Calculated properties

compound, space group, system, functional, remark, result, expt.
HgGeS, "P3m1, no. 156", -, PET-OMat-S (machine-learned potential), -, volume per atom 29 Å3/atom, -
CrLaF₆, "Fm3̄m, no. 225", -, optPBE-vdW, doubtful, electron band mass 1.96 m₀, -
Cu₇Nb₆, "R3̄m, no. 166", -, HSE06, -, DOS within ~0.4 eV of E_F 0.804 states/eV per atom, -
Pd₈Sc₂Te, "P4/mmm, no. 123", "P_Te, site fraction 1/4", PBEsol, -, DOS within ~0.4 eV of E_F 0.279 states/eV per atom, -
Cu₂MgSiS₄, "Pmn2₁, no. 31", "Hf_Mg, site fraction 1/4", r2SCAN+D3(BJ), -, calculated widest gap in the density of states around E_F 1.638 eV; calculated electronic gap between occupied and empty levels 0.382 eV, "undoped Cu2MgSiS4 (orthorhombic, Pmn21): band gap 3.2 eV"
Cr2TiO4, C2/c, "neutral Ti-on-Cr antisite, 28-atom cell", PBEsol, -, calculated electronic gap between occupied and empty levels 0.000 eV, -
Th₉Li₁₈As₁₆Se₂, "R3m, no. 160", distant dopant pair, PBEsol, doubtful, pair interaction energy E_int (negative values indicate attraction) 0.059 eV, -
TlLi₂Cl₃, "P4̄m2, no. 115", -, WC, -, bulk modulus 26 GPa, -
Al₂CuAsSe₂(100) surface, "I4̄m2, no. 119", 9.9 Å thick, r2SCAN, -, vacuum work function 4.6 eV, -
Sn₄PtPd₂, "C2/m, no. 12", -, PBEsol, -, average nearest-neighbor distance around Pd (CN = 8) 2.765 Å, -
Pt3Sn2, Pnma, -, PET-OMat-S (machine-learned potential), -, lowest zone-center optical phonon frequency (negative if imaginary) -34.25 cm⁻¹, -
CoC4N2H4Cl2, Cmmm, "sheet, 3 layers", EV93, -, total magnetic moment per atom 0.2 μB/atom, -
ditungsten boride (W₂B), "I4/mcm, no. 140", "Ga_B, site fraction 1/8", r2SCAN, -, substitutional energy 2.4 eV, -
Pb₅S₃Se₂, "I4/mmm, no. 139", -, PBEsol, -, shear modulus (VRH average) 31.70 GPa; Young's modulus (Voigt–Reuss–Hill average) 80.27 GPa; C11 97.46 GPa; C12 59.61 GPa; C13 14.12 GPa; C33 144.2 GPa, -
YAlCO, P63mc, -, r2SCAN, -, electron band mass 0.49 m₀, -
PtNiNb₄, "P2/m, no. 10", -, PBEsol, -, DOS within ~0.4 eV of E_F 0.798 states/eV per atom; mixing energy relative to Nb₂Pt and Nb₂Ni in the Fmmm structure -7.501 meV per atom, -
WV₂(101̄0) surface, "P3̄m1, no. 164", 7.3 Å thick, SevenNet-l3i5 (machine-learned potential), -, specific surface energy 3.1 J/m^2, -
Rh5Pt, P-62m, "neutral Rh vacancy (next to 2 Pt and 10 Rh), 36-atom cell", HSE06, -, DOS within ~0.4 eV of E_F 1.284 states/eV per atom, -
Hf4InTe8, R-3m, "neutral Hf vacancy (site 1 of 2), 26-atom cell", MS1, -, DOS within ~0.4 eV of E_F 0.299 states/eV per atom, -
IrMn₃(111) surface, "Pm3̄m, no. 221", 6.2 Å thick, PBEsol+SOC, doubtful, DOS within ~0.2 eV of E_F 1.047 states/eV per atom; magnitude of the largest atomic orbital magnetic moment 0.043 Bohr magnetons, -
NbTaP₂, "C2, no. 5", -, BLYP, -, calculated electronic gap between occupied and empty levels 0.000 eV, -
TiSi₄C₅, "Cm, no. 8", -, r2SCAN+D3(BJ), -, calculated widest gap in the density of states around E_F 1.681 eV; calculated electronic gap between occupied and empty levels 1.681 eV, -
In5GaP5As, Pmm2, "neutral P vacancy (site 1 of 5), 24-atom cell, from the pure elements", PET-OMat-S (machine-learned potential), -, ΔE_f 2.1 eV, -
cesium zirconate (Cs₂ZrO₃), "Cmcm, no. 63", "Ta_Zr, site fraction 1/6", PET-OMat-S+D3(BJ) (machine-learned potential), -, substitutional energy 0.9 eV, -